As measured, SiO2 (amorphous) has an electron mass of 0.5 m_e (film, tunnelling effective mass, thermally grown thin oxide, Fowler-Nordheim tunnelling). Calculations on SiO2 (Pna21) (-3% biaxial strain in the (001) plane) with vdW-DF2 yield a CBM effective mass of 0.54 m0.
With DFT-PBE, we obtain for RuMnSe$_4$ (Cmmm, orthorhombic) a volume of 21 A^3/atom.
With MS2, we obtain for Cd6SeSTe4 (C222) (remark: doubtful: it includes the strain energy of another functional's geometry) a formation energy per atom of -0.4 eV/atom.
Experiment gives unstrained BeO (P63mc) an electronic permittivity of 2.9 (from n squared). Calculations on zinc blende beryllia (biaxially strained by -0.8% in the (111) plane) with DFT-PBE yield a lowest zone-center optical phonon frequency (negative if imaginary) of 697.5 cm-1 and an average high-frequency dielectric constant of 3.103.